DFT results

PBE+U run on AgCrS2O8 [C2/m] finished: formation energy from the elements = -1.8 eV per atom